DFT results

gaseous MoO2ClI, name: chloroiododioxomolybdenum
functional: binary-encounter-Bethe (BEB) theory on Hartree-Fock orbitals with an ωB97M-V threshold
remark: not checked against measurements; Hartree-Fock's electronic state may differ from DFT's
Maxwellian EII rate coefficient at kT_e = 2 eV: 3.2e-16 m³/s
Maxwellian EII rate coefficient at kT_e = 3 eV: 2.7e-15 m³/s
Maxwellian EII rate coefficient at kT_e = 5 eV: 1.8e-14 m³/s
Maxwellian EII rate coefficient at kT_e = 10 eV: 9.3e-14 m³/s

gaseous [AlBr3]2, name: aluminium tribromide dimer
functional: binary-encounter-Bethe (BEB) theory on Hartree-Fock orbitals with an ωB97M-V threshold
remark: not checked against measurements
Maxwellian EII rate coefficient at kT_e = 2 eV: 6.1e-16 m³/s
Maxwellian EII rate coefficient at kT_e = 3 eV: 5.7e-15 m³/s
Maxwellian EII rate coefficient at kT_e = 5 eV: 4e-14 m³/s
Maxwellian EII rate coefficient at kT_e = 10 eV: 2e-13 m³/s

gaseous Se(OH)(OiPr), name: hydroxo(isopropoxo)selenium
functional: binary-encounter-Bethe (BEB) theory on Hartree-Fock orbitals with an ωB97M-V threshold
remark: not checked against measurements
Maxwellian EII rate coefficient at kT_e = 2 eV: 4e-16 m³/s
Maxwellian EII rate coefficient at kT_e = 3 eV: 2.8e-15 m³/s
Maxwellian EII rate coefficient at kT_e = 5 eV: 1.8e-14 m³/s
Maxwellian EII rate coefficient at kT_e = 10 eV: 9.4e-14 m³/s

gaseous GeH3(OH), name: hydroxygermane
functional: binary-encounter-Bethe (BEB) theory on Hartree-Fock orbitals with an ωB97M-V threshold
remark: not checked against measurements
Maxwellian EII rate coefficient at kT_e = 2 eV: 9.3e-17 m³/s
Maxwellian EII rate coefficient at kT_e = 3 eV: 9.3e-16 m³/s
Maxwellian EII rate coefficient at kT_e = 5 eV: 7e-15 m³/s
Maxwellian EII rate coefficient at kT_e = 10 eV: 4e-14 m³/s

gaseous NtBu, name: tert-butylnitrene
functional: binary-encounter-Bethe (BEB) theory on Hartree-Fock orbitals with an ωB97M-V threshold
remark: not checked against measurements
Maxwellian EII rate coefficient at kT_e = 2 eV: 1.6e-16 m³/s
Maxwellian EII rate coefficient at kT_e = 3 eV: 1.5e-15 m³/s
Maxwellian EII rate coefficient at kT_e = 5 eV: 1.2e-14 m³/s
Maxwellian EII rate coefficient at kT_e = 10 eV: 7.2e-14 m³/s

gaseous HfMeCl, name: chloro(methyl)hafnium
functional: binary-encounter-Bethe (BEB) theory on Hartree-Fock orbitals with an ωB97M-V threshold
remark: not checked against measurements; Hartree-Fock's electronic state may differ from DFT's
Maxwellian EII rate coefficient at kT_e = 2 eV: 1e-15 m³/s
Maxwellian EII rate coefficient at kT_e = 3 eV: 5.4e-15 m³/s
Maxwellian EII rate coefficient at kT_e = 5 eV: 2.5e-14 m³/s
Maxwellian EII rate coefficient at kT_e = 10 eV: 1e-13 m³/s

gaseous ZnEt(NH2), name: amido(ethyl)zinc
functional: binary-encounter-Bethe (BEB) theory on Hartree-Fock orbitals with an ωB97M-V threshold
remark: not checked against measurements
Maxwellian EII rate coefficient at kT_e = 2 eV: 3.5e-16 m³/s
Maxwellian EII rate coefficient at kT_e = 3 eV: 2.5e-15 m³/s
Maxwellian EII rate coefficient at kT_e = 5 eV: 1.5e-14 m³/s
Maxwellian EII rate coefficient at kT_e = 10 eV: 7.7e-14 m³/s

gaseous PH(NMe2), name: (dimethylamido)hydridophosphorus
functional: binary-encounter-Bethe (BEB) theory on Hartree-Fock orbitals with an ωB97M-V threshold
remark: not checked against measurements
Maxwellian EII rate coefficient at kT_e = 2 eV: 7.6e-16 m³/s
Maxwellian EII rate coefficient at kT_e = 3 eV: 4e-15 m³/s
Maxwellian EII rate coefficient at kT_e = 5 eV: 2e-14 m³/s
Maxwellian EII rate coefficient at kT_e = 10 eV: 8.8e-14 m³/s

gaseous SiMe(NHMe), name: methyl(methylamido)silicon
functional: binary-encounter-Bethe (BEB) theory on Hartree-Fock orbitals with an ωB97M-V threshold
remark: not checked against measurements
Maxwellian EII rate coefficient at kT_e = 2 eV: 6.5e-16 m³/s
Maxwellian EII rate coefficient at kT_e = 3 eV: 3.9e-15 m³/s
Maxwellian EII rate coefficient at kT_e = 5 eV: 2e-14 m³/s
Maxwellian EII rate coefficient at kT_e = 10 eV: 9.1e-14 m³/s

gaseous TaI, name: tantalum monoiodide
functional: binary-encounter-Bethe (BEB) theory on Hartree-Fock orbitals with an ωB97M-V threshold
remark: not checked against measurements; Hartree-Fock's electronic state may differ from DFT's; a ground state's spin is unsure
Maxwellian EII rate coefficient at kT_e = 2 eV: 1.3e-15 m³/s
Maxwellian EII rate coefficient at kT_e = 3 eV: 7.2e-15 m³/s
Maxwellian EII rate coefficient at kT_e = 5 eV: 3.3e-14 m³/s
Maxwellian EII rate coefficient at kT_e = 10 eV: 1.2e-13 m³/s

gaseous MnOF2, name: difluorooxomanganese
functional: binary-encounter-Bethe (BEB) theory on Hartree-Fock orbitals with an ωB97M-V threshold
remark: not checked against measurements; its ionization threshold is unsure; Hartree-Fock's electronic state may differ from DFT's
Maxwellian EII rate coefficient at kT_e = 2 eV: 1.5e-17 m³/s
Maxwellian EII rate coefficient at kT_e = 3 eV: 2.3e-16 m³/s
Maxwellian EII rate coefficient at kT_e = 5 eV: 2.6e-15 m³/s
Maxwellian EII rate coefficient at kT_e = 10 eV: 2.2e-14 m³/s

gaseous Cr(acac)2, name: bis(acetylacetonato)chromium
functional: binary-encounter-Bethe (BEB) theory on Hartree-Fock orbitals with an ωB97M-V threshold
remark: not checked against measurements; Hartree-Fock's electronic state may differ from DFT's
Maxwellian EII rate coefficient at kT_e = 2 eV: 7.5e-16 m³/s
Maxwellian EII rate coefficient at kT_e = 3 eV: 5.3e-15 m³/s
Maxwellian EII rate coefficient at kT_e = 5 eV: 3.4e-14 m³/s
Maxwellian EII rate coefficient at kT_e = 10 eV: 1.9e-13 m³/s